DFT results

HSE06 + one-dimensional multiphonon theory predicts that the Si self-interstitial (Si_i) in diamond cubic Si in Fd-3m (overall spin moment 0 μB when the defect charge is +2, 1 μB when it is +1) (remark: one charge is never the lowest (negative U); such values missed their lab check badly, and real capture can be far faster) has a direct multiphonon hole capture cross-section at room temperature, charge state +1 of 4e-18 cm², a direct multiphonon hole capture cross-section at 150 K, charge state +1 of 3.6e-19 cm², a direct multiphonon hole capture cross-section at 450 K, charge state +1 of 1.2e-17 cm², a nonradiative hole capture coefficient at room temperature, direct multiphonon emission, for a centre initially in charge state +1 of 6.2e-11 cm³/s and an Ea of the hole-capture cross-section σp(T) around 300 K (initial charge state q = +1) of 0.08 eV.
HSE06 + one-dimensional multiphonon theory gives C on O's site next to La on Hf's site in monoclinic HfO2 in P21/c (on the O site with 4 Hf neighbours at a mean 2.20 Å, net spin 1 μB at charge -2 and 0 μB at charge -3, in a metastable form at charge -3) (remark: the pair isn't bound at some charges; such values missed their lab check badly, and real capture can be far faster) a σn(T = 300 K) for direct multiphonon capture of an electron at a defect of charge -2 of 5.7e-21 cm², a σn(T = 150 K) for direct multiphonon capture of an electron at a defect of charge -2 of 1.3e-22 cm², a σn(T = 450 K) for direct multiphonon capture of an electron at a defect of charge -2 of 5e-20 cm², an electron capture coefficient Cn at room temperature by direct multiphonon capture, initial charge state -2 of 5.3e-14 cm³/s and an activation energy of the electron capture cross-section near 300 K, charge state -2 of 0.14 eV.
DD-r2SCAN + one-dimensional multiphonon theory with HSE06 coupling gives an interstitial C atom (C_i) in m-ZrO2 (M_tot = 1 μ_B at q = +3, M_tot = 0 μ_B at q = +2, metastable state at q = +3) (remark: one charge is never the lowest (negative U); the host also self-traps holes; from an extrapolated curve; the repulsion is overstated; such values missed their lab check badly, and real capture can be far faster) a direct multiphonon hole capture cross-section at room temperature, charge state +2 of 6.2e-19 cm².
r2SCAN + one-dimensional multiphonon theory with HSE06 coupling gives F on O's site in hexagonal La2O3 in P-3m1 (on the O site with 6 La neighbours at a mean 2.73 Å, net spin 0 μB at charge +1 and 1 μB at charge 0) (remark: from an extrapolated curve; other routes probably dominate; such values missed their lab check badly, and real capture can be far faster) a σn(T = 300 K) for direct multiphonon capture of an electron at a defect of charge +1 of 2.5e-16 cm².